Pd$_2$AgSn [Fm-3m] | PBEsol | bulk modulus 156 GPa
CaBiS$_2$Br [C2/m] | MACE-MPA-0 (machine-learned potential) | bulk modulus 29 GPa
Mg$_2$Hg$_2$Te$_3$Se [Pm] | PBEsol | bulk modulus 41 GPa
SiS$_2$ [P4$_2$/nmc] | rev-vdW-DF2 | bulk modulus 36 GPa
Ru$_2$BiO$_6$ [P-31m] | PBEsol | bulk modulus 139 GPa
Cs$_2$BaSn$_2$S$_4$ [C2/m] | PBEsol | bulk modulus 22 GPa
Nb$_4$VSn$_2$ [R-3m] | PBEsol | bulk modulus 157 GPa
In$_2$GaBP$_4$ [Pmm2] | PBEsol | bulk modulus 84 GPa
Pd2Si [P-62m] | r2SCAN | bulk modulus 193 GPa
SnGe$_2$SiTe$_2$S$_6$ [P1] | MACE-MPA-0+D3(BJ) (machine-learned potential) | bulk modulus 30 GPa
RuCo$_3$Ni$_2$Cu$_2$ [P-1] | SevenNet-l3i5 (machine-learned potential) | bulk modulus 222 GPa
Ta$_2$Co$_{12}$AlGa [I4/mmm] | SevenNet-0 (machine-learned potential) | bulk modulus 204 GPa
Zr$_5$TiNbBi [Amm2] | PET-OMat-S (machine-learned potential) (remark: doubtful: it relaxed to a cell whose proportions differ from the given one's by over 8%) | bulk modulus 95 GPa
Hf$_2$GaC [R-3m] | PBEsol | bulk modulus 147 GPa
TiRuRhZn [P4mm] | PBEsol | bulk modulus 215 GPa
TiNbAl$_3$Pt$_3$ [Pmm2] | PET-OMAD-S (machine-learned potential) | bulk modulus 165 GPa